Calculated properties

bare Cu(111), reaction [C5H7O2]* + MoO2Cl2 → Cl* + [C5H7O2]MoO2Cl* at a full inhibitor layer of acetylacetone (enol) (bound by Hacac → C5H7O2* + ½ H2; 2.7 per nm²), 1.48 nm² cell / rev-vdW-DF2//r2SCAN+rVV10 (remark: not checked against measurements) / energy change of reaction from isolated reactants to adsorbed products: -0.84 eV
the reaction C2H2* + O* → CHC* + OH* on Mo(321) / RPBE//rev-vdW-DF2 (remark: not checked against measurements) / ΔE_rxn (species adsorbed separately): 0.47 eV